formula & space group & case & method & remark & conduction band minimum below the vacuum level [eV] & lab value \\
\hline
As1 Sb1 Sr1 Zn2 (11-20) surface & P3m1 & 8.7 Å thick layer & r²SCAN & - & 2.9 & - \\
I3 P3 Sb4 & - & two-dimensional structure & HSE06@PBE & doubtful & 4.5 & - \\
R8 silicon (10-10) surface & R-3 & hydrogen-terminated film, 8.9 Å thick & HSE06 & - & 3.6 & - \\
ordered Sn$_{0.5}$Ge$_{0.5}$N (010) surface & Ima2 & 11.7 Å thick layer & PBEsol & - & 3.9 & - \\
InB3P2Sb2 & R3m & (11-20) surface, 3.7 Å film & r²SCAN & - & 4.0 & - \\
stishovite (silica) & P4$_{2}$/mnm & (100) surface plane, 6.3 Å thick layer & PBEsol & - & 4.1 & SiO2 (amorphous): electron affinity 0.9 eV (298 K) \\
Al1 B1 N2 (010) surface & Pmc2$_{1}$ & 10.1 Å thick layer & PBE & - & 3.1 & - \\
Ge (germanium) & - & (111) surface plane, hydrogen-terminated film, 16.4 Å thick & r²SCAN & - & 3.9 & - \\
ordered Si$_{0.5}$Ge$_{0.5}$ (010) surface & Ama2 & hydrogen-terminated film, 11.1 Å thick & WC & - & 3.6 & - \\
zircon-type yttrium phosphate (110) surface & - & 4.9 Å thick layer & PBEsol & - & 2.9 & - \\
YScInN3 & - & (010) film, about 7 Å thick (on the ordered crystal's own axes), with Al for the outermost Y & HSE06 & - & 3.5 & - \\
Al4 Ge1 O8 (001) surface & C2/m & 7.6 Å thick layer & r²SCAN & - & 4.3 & - \\
S1 Sb2 Te2 & - & two-dimensional structure & PBEsol & doubtful & 4.9 & - \\
Al1 As1 B1 Bi1 (11-20) surface & R3m & 5.9 Å thick layer & PBEsol & - & 4.4 & - \\
tetragonal TlInTe2 & I4/mcm & (101) surface, 10.9 Å film & PBEsol & - & 4.1 & - \\
orthorhombic perovskite strontium zirconate (001) surface & Pnma & 11.5 Å thick layer & PBEsol & - & 2.1 & - \\
ordered Ga$_{0.8}$Al$_{0.2}$As (11-20) surface & R3m & 4.1 Å thick layer & optB88-vdW & - & 3.7 & - \\
ordered Cd$_{0.5}$Zn$_{0.5}$Se (11-20) surface & P3m1 & 8.2 Å thick layer & PBEsol & - & 4.1 & - \\
Zn2PI & R3m & sheet, 3 layers & HSE06+D3(BJ) & doubtful & 2.6 & - \\
Ga3AlN4 & P3m1 & (11-20) surface, 8.0 Å film & revPBE+D3(BJ) & - & 3.7 & - \\
thortveitite-type indium germanate (110) surface & C2/m & 5.3 Å thick layer & LDA & - & 6.2 & - \\
ordered In$_{0.5}$Al$_{0.5}$As$_{0.5}$Sb$_{0.5}$ (11-20) surface & R3m & 4.3 Å thick layer & revPBE+D3 & - & 3.3 & - \\
CuGaS$_{2}$ (copper gallium sulfide) & Pmn2$_{1}$ & (100) surface plane, 5.7 Å thick layer & PW91 & - & 4.4 & - \\
As1 P1 Ti1 W1 (010) surface & Imm2 & 6.6 Å thick layer & PBEsol & - & 4.6 & - \\
As3 Ga2 In1 (100) surface & I-4m2 & 4.2 Å thick layer & r²SCAN & - & 3.8 & - \\
As2 Ga3 Sb1 (11-20) surface & P3m1 & 4.1 Å thick layer & PBEsol & - & 3.8 & - \\
MgO (magnesium oxide) & Pm-3n & (001) surface plane, 6.6 Å thick layer & HSEsol & - & 3.5 & MgO (rocksalt, Fm-3m): electron affinity 0.85 eV (300 K) \\
ordered In$_{0.5}$Ga$_{0.5}$Se & P3m1 & two-dimensional structure, 3 layers thick & r2SCAN+D3(BJ) & doubtful & 4.3 & - \\
cubic cadmium selenide (110) surface & F-43m & 8.6 Å thick layer & PBE+D3(BJ) & - & 4.3 & CdSe (P63mc): electron affinity 4.95 eV (approximate value) \\
Mn1 Re1 S4 & P-1 & two-dimensional structure, 1 monolayer & PBE+D3(BJ) & - & 4.8 & - \\
AlN & F-43m & (110) surface, 7.8 Å film & PBE+D3(BJ) & - & 3.2 & AlN (wurtzite, P63mc): electron affinity 1.9 eV (298 K) \\
Al2 O5 Si1 (001) surface & Cmcm & 9.1 Å thick layer & HSE06@PBE & - & 2.2 & - \\